Simulation summary

r2SCAN-D4//ωB97X-D3(BJ) gives the gas-phase dissociative ionization e⁻ + Rh(OMe)2 → Rh(OMe)⁺ (rearranged) + OCH3 + 2 e⁻ (remark: not checked against measurements) a thermodynamic threshold (T = 0 K) of 10.38 eV.

ωB97M-V//r2SCAN+rVV10 gives the reaction O-AlEt2* + H2O → O-AlEt(OH)* + C2H6 (co-reactant's ligand exchange; following O-H* + AlEt3 → O-AlEt2* + C2H6; the grafted Al is bonded to one O and one OH of the surface) on α-cristobalite SiO2(101) with 4.9 single Si-OH groups per nm² (surface supercell of 1.63 nm²) (remark: not checked against measurements) an energy of adsorption before reaction, with negative values for bound states of -0.94 eV, a reaction energy ΔE, separated reactants → separated products of -0.99 eV, a reaction energy from separated reactants to separated products, best site found of -1.89 eV, a reaction energy excluding product desorption (separated reactants to adsorbed products) of -1.32 eV and a product desorption energy of 0.33 eV.